Computed values

rock salt-type AlN:Li,Ta (12.5% Li, 12.5% Ta, relative to all cations), zero external stress, random alloy modelled by one Al$_{36}$Li$_6$Ta$_6$N$_{48}$ SQS by r2SCAN+rVV10 => effective coordination number of N 5.7, mean bond length at N sites 2.044 angstrom
rock salt-type AlN:Be,Ge (4.17% Be, 4.17% Ge, relative to all cations), zero external stress, random alloy modelled by one Al$_{44}$Be$_2$Ge$_2$N$_{48}$ SQS by r2SCAN+rVV10 => effective coordination number of N 5.9, mean bond length at N sites 2.009 angstrom